Formula & Symmetry & Case & Method & Remark & Result \\
\hline
monoclinic Bi$_{3}$In$_{5}$S$_{12}$ & #12 & V$_{S}$, 4i Wyckoff site with reduced coordinates (0.19, 0, 0.35) & DD-RSH-CAM & further charges may be stable & trap level E$_{t}$ − E$_{v}$ (+2/0) 1.71 eV; trap depth E$_{c}$ − E$_{t}$ (+2/0) 0.53 eV \\
cubic Na$_{8}$GeAs$_{4}$ & #227 & Ge$_{i}$ & r2SCAN with HSE06 band edges & - & trap level E$_{t}$ − E$_{v}$ (+2/+1) 0.62 eV; trap depth E$_{c}$ − E$_{t}$ (+2/+1) 0.08 eV; trap level E$_{t}$ − E$_{v}$ (+1/0) 0.63 eV; trap depth E$_{c}$ − E$_{t}$ (+1/0) 0.08 eV \\
CuAu-I ordered In$_{0.5}$Ga$_{0.5}$As & #115 & V$_{In}$–Be$_{Ga}$, modeled as an ordered alloy & DFT (r2SCAN) & Be_Ga–v_In(-3) can rearrange into a lower defect; Be_Ga–v_In can rearrange into a lower defect; at or just beyond a band edge in HSE06 & trap level E$_{t}$ − E$_{v}$ (-2/-3) 0.48 eV \\
InAs & - & I$_{As}$ & hybrid DFT (HSE06) & further charges may be stable & trap level E$_{t}$ − E$_{v}$ (+2/+1) 0.41 eV; trap depth E$_{c}$ − E$_{t}$ (+2/+1) 0.01 eV; trap level E$_{t}$ − E$_{v}$ (+1/0) 0.43 eV; trap depth E$_{c}$ − E$_{t}$ (+1/0) 0.00 eV \\
YOF & Pnma & Ni on Y's site & hybrid DFT (HSE06) & - & trap level E$_{t}$ − E$_{v}$ (0/-1) 1.97 eV; trap depth E$_{c}$ − E$_{t}$ (0/-1) 4.68 eV; trap level E$_{t}$ − E$_{v}$ (-1/-2) 4.66 eV; trap depth E$_{c}$ − E$_{t}$ (-1/-2) 1.99 eV \\
ScIn(BO3)2 & R-3 & B vacancy & r2SCAN with HSE06 band edges & - & trap level E$_{t}$ − E$_{v}$ (+2/+1) 1.21 eV; trap depth E$_{c}$ − E$_{t}$ (+2/+1) 4.76 eV; trap level E$_{t}$ − E$_{v}$ (+1/-1) 2.51 eV; trap depth E$_{c}$ − E$_{t}$ (+1/-1) 3.47 eV; trap level E$_{t}$ − E$_{v}$ (-1/-2) 2.75 eV; trap depth E$_{c}$ − E$_{t}$ (-1/-2) 3.22 eV \\
Si2N2O & Cmc21 & Al on Si's site next to N on O's site & DFT (r2SCAN) & - & trap level E$_{t}$ − E$_{v}$ (0/-1) 0.90 eV; trap level E$_{t}$ − E$_{v}$ (-1/-2) 2.84 eV \\
anatase TiO$_{2}$ & - & H$_{i}$–V$_{Ti}$ & hybrid DFT (HSE06) & the host may rearrange around v_Ti–H_i(+1) & trap level E$_{t}$ − E$_{v}$ (+1/-3) 1.77 eV; trap depth E$_{c}$ − E$_{t}$ (+1/-3) 1.87 eV \\
monoclinic CoNbO$_{4}$ & #12 & N$_{O}$, 4i Wyckoff site with reduced coordinates (0.26, 0, 0.64) & r2SCAN with HSE06 band edges & - & trap level E$_{t}$ − E$_{v}$ (+1/0) 1.36 eV; trap depth E$_{c}$ − E$_{t}$ (+1/0) 2.01 eV; trap level E$_{t}$ − E$_{v}$ (0/-1) 2.24 eV; trap depth E$_{c}$ − E$_{t}$ (0/-1) 1.13 eV \\
monoclinic AgInTeSe & #9 & Fe$_{In}$ & hybrid DFT (HSE06) & - & trap level E$_{t}$ − E$_{v}$ (0/-1) 0.37 eV; trap depth E$_{c}$ − E$_{t}$ (0/-1) 0.55 eV \\
Li4WO5 & P-1 & Li vacancy, site 1f at 0.5 0 0.5 & hybrid DFT (HSE06) & further charges may be stable & trap level E$_{t}$ − E$_{v}$ (+1/-1) 1.00 eV; trap depth E$_{c}$ − E$_{t}$ (+1/-1) 4.06 eV \\
orthorhombic CaTiO$_{3}$ & - & Nb$_{Ti}$ & r2SCAN with HSE06 band edges & further charges may be stable; By its imaginary polar vibration the perfect crystal would distort at 0 K, and these numbers are for the undistorted form & trap level E$_{t}$ − E$_{v}$ (+1/0) 3.92 eV; trap depth E$_{c}$ − E$_{t}$ (+1/0) 0.00 eV \\